Simulation summary

Ir (Fm-3m), freestanding NW (wire axis ∥ [100], D = 0.65 nm), 9 atoms/cell, 300 K, I ∥ wire axis; PBEsol on rescaled r2SCAN geometries (remark: not checked against measurements; functionals differ widely on its moments; its moments gain little, and may vanish with more k-points); ballistic quantum conductance at ΔEF = -0.2 eV: 6.19 G₀; ballistic quantum conductance at ΔEF = -0.1 eV: 5.29 G₀; ballistic quantum conductance at ΔEF = +0.1 eV: 4.91 G₀; ballistic quantum conductance at ΔEF = +0.2 eV: 6.02 G₀
TaP (I41md), freestanding NW (wire axis ∥ [110], D = 0.92 nm), longitudinal transport at 300 K, one 20-atom Ta10P10 unit per period; PBEsol + non-self-consistent spin-orbit coupling on rescaled r2SCAN geometries (remark: not checked against measurements); ballistic Landauer conductance: 3.14 G₀; ballistic conductance per unit area: 0.368 ×10¹⁵ S/m²; ballistic conductance per area normalized to the bulk value: 9.65; electrical conductivity normalized to the bulk value for the same constant relaxation time: 6.69
Pt (Fm-3m), free-standing 0.86 nm diameter [100] nanowire, 15 atoms per repeat, 300 K, current along the wire; r2SCAN on rescaled PBEsol geometries (remark: not checked against measurements); ballistic quantum conductance at ΔEF = -0.2 eV: 6.17 G₀; ballistic quantum conductance at ΔEF = -0.1 eV: 5.38 G₀; ballistic quantum conductance at ΔEF = +0.1 eV: 4.04 G₀; ballistic quantum conductance at ΔEF = +0.2 eV: 5.29 G₀
PtSi (Pnma), free-standing 0.57 nm diameter [010] nanowire, 6 atoms per repeat, as Pt3Si3, 300 K, current along the wire; RPBE on rescaled r2SCAN geometries (remark: not checked against measurements; run without spin, though it may be magnetic); ballistic quantum conductance at ΔEF = -0.2 eV: 3.28 G₀; ballistic quantum conductance at ΔEF = -0.1 eV: 3.07 G₀; ballistic quantum conductance at ΔEF = +0.1 eV: 2.18 G₀; ballistic quantum conductance at ΔEF = +0.2 eV: 1.56 G₀
Au (Fm-3m), free-standing 0.73 nm diameter [110] nanowire, 7 atoms per repeat, 300 K, current along the wire; PBEsol on rescaled r2SCAN geometries (remark: not checked against measurements); ballistic quantum conductance at ΔEF = -0.2 eV: 4.95 G₀; ballistic quantum conductance at ΔEF = -0.1 eV: 5.00 G₀; ballistic quantum conductance at ΔEF = +0.1 eV: 5.92 G₀; ballistic quantum conductance at ΔEF = +0.2 eV: 6.05 G₀
TaN (P-6m2), freestanding NW (wire axis ∥ [2-1-10], D = 1.14 nm), longitudinal transport at 300 K, one 28-atom Ta14N14 unit per period; RPBE on rescaled r2SCAN geometries (remark: not checked against measurements); ballistic quantum conductance at ΔEF = -0.2 eV: 7.09 G₀; ballistic quantum conductance at ΔEF = -0.1 eV: 6.51 G₀; ballistic quantum conductance at ΔEF = +0.1 eV: 4.84 G₀; ballistic quantum conductance at ΔEF = +0.2 eV: 5.67 G₀
Ta (Im-3m), freestanding NW (wire axis ∥ [110], D = 1.33 nm), 36 atoms/cell, 300 K, I ∥ wire axis; PBEsol + non-self-consistent spin-orbit coupling on rescaled r2SCAN geometries (remark: not checked against measurements; functionals differ widely on its moments; the k-mesh may miscount a channel); ballistic Landauer conductance: 7.57 G₀; ballistic conductance per unit area: 0.428 ×10¹⁵ S/m²; ballistic conductance per area normalized to the bulk value: 0.237; electrical conductivity normalized to the bulk value for the same constant relaxation time: 0.0601
Nb (Im-3m), free-standing 0.49 nm diameter [111] nanowire, 3 atoms per repeat, 300 K, current along the wire; r²SCAN (remark: not checked against measurements; magnetic here, unlike the bulk, perhaps spuriously; functionals differ widely on its moments; another spin state competes); ballistic Landauer conductance: 2.99 G₀; ballistic conductance per unit area: 1.21 ×10¹⁵ S/m²; ballistic conductance per area normalized to the bulk value: 0.656; electrical conductivity normalized to the bulk value for the same constant relaxation time: 0.733; percentage of ballistic conductance from the spin channel that dominates transport: 62 %
MoSi2 (I4/mmm), freestanding NW (wire axis ∥ [100], D = 1.65 nm), longitudinal transport at 300 K, one 51-atom Mo17Si34 unit per period; r²SCAN (remark: not checked against measurements; magnetic here, unlike the bulk, perhaps spuriously; functionals differ widely on its moments; its moments gain little, and may vanish with more k-points; another spin state competes; the k-mesh may miscount a channel); ballistic quantum conductance at ΔEF = -0.2 eV: 7.82 G₀; ballistic quantum conductance at ΔEF = -0.1 eV: 7.58 G₀; ballistic quantum conductance at ΔEF = +0.1 eV: 7.86 G₀; ballistic quantum conductance at ΔEF = +0.2 eV: 8.59 G₀
RuAl (Pm-3m), free-standing 1.33 nm diameter [111] nanowire, 54 atoms per repeat, as Al27Ru27, 300 K, current along the wire; r²SCAN (remark: not checked against measurements; magnetic here, unlike the bulk, perhaps spuriously; functionals differ widely on its moments; the k-mesh may miscount a channel); ballistic quantum conductance at ΔEF = -0.2 eV: 8.42 G₀; ballistic quantum conductance at ΔEF = -0.1 eV: 10.6 G₀; ballistic quantum conductance at ΔEF = +0.1 eV: 8.45 G₀; ballistic quantum conductance at ΔEF = +0.2 eV: 9.72 G₀
Ag (Fm-3m), freestanding NW (wire axis ∥ [110], D = 2.04 nm), 55 atoms/cell, 300 K, I ∥ wire axis; r²SCAN (remark: not checked against measurements; the k-mesh may miscount a channel); ballistic Landauer conductance: 37.6 G₀; ballistic conductance per unit area: 0.889 ×10¹⁵ S/m²; ballistic conductance per area normalized to the bulk value: 0.980; electrical conductivity normalized to the bulk value for the same constant relaxation time: 0.885
Pd2Si (P-62m), freestanding NW (wire axis ∥ [0001], D = 0.79 nm), longitudinal transport at 300 K, one 12-atom Pd8Si4 unit per period; PBEsol on rescaled r2SCAN geometries (remark: not checked against measurements; very sensitive to the Fermi level); ballistic Landauer conductance: 2.89 G₀; ballistic conductance per unit area: 0.468 ×10¹⁵ S/m²; ballistic conductance per area normalized to the bulk value: 0.980; electrical conductivity normalized to the bulk value for the same constant relaxation time: 0.434
PtAl (P213), free-standing 0.87 nm diameter [100] nanowire, 20 atoms per repeat, as Al10Pt10, 300 K, current along the wire; RPBE on rescaled r2SCAN geometries (remark: not checked against measurements; very sensitive to the Fermi level); ballistic Landauer conductance: 2.25 G₀; ballistic conductance per unit area: 0.285 ×10¹⁵ S/m²; ballistic conductance per area normalized to the bulk value: 1.23; electrical conductivity normalized to the bulk value for the same constant relaxation time: 0.784
IrAl (Pm-3m), freestanding NW (wire axis ∥ [110], D = 1.53 nm), longitudinal transport at 300 K, one 58-atom Al29Ir29 unit per period; RPBE on rescaled r2SCAN geometries (remark: not checked against measurements; functionals differ widely on its moments; its moments gain little, and may vanish with more k-points; the k-mesh may miscount a channel); ballistic quantum conductance at ΔEF = -0.2 eV: 8.81 G₀; ballistic quantum conductance at ΔEF = -0.1 eV: 11.9 G₀; ballistic quantum conductance at ΔEF = +0.1 eV: 8.92 G₀; ballistic quantum conductance at ΔEF = +0.2 eV: 6.18 G₀
W (Im-3m), freestanding NW (wire axis ∥ [100], D = 1.27 nm), 25 atoms/cell, 300 K, I ∥ wire axis; PBEsol on rescaled r2SCAN geometries (remark: not checked against measurements); ballistic quantum conductance at ΔEF = -0.2 eV: 19.0 G₀; ballistic quantum conductance at ΔEF = -0.1 eV: 21.6 G₀; ballistic quantum conductance at ΔEF = +0.1 eV: 17.1 G₀; ballistic quantum conductance at ΔEF = +0.2 eV: 18.1 G₀
TiN (Fm-3m), freestanding NW (wire axis ∥ [100], D = 0.96 nm), longitudinal transport at 300 K, one 32-atom Ti16N16 unit per period; r²SCAN (remark: not checked against measurements; magnetic here, unlike the bulk, perhaps spuriously; its moments gain little, and may vanish with more k-points); ballistic Landauer conductance: 9.21 G₀; ballistic conductance per unit area: 0.995 ×10¹⁵ S/m²; ballistic conductance per area normalized to the bulk value: 0.884; electrical conductivity normalized to the bulk value for the same constant relaxation time: 0.724; G↑/(G↑ + G↓) in the ballistic limit (↑ = majority spin): 50 %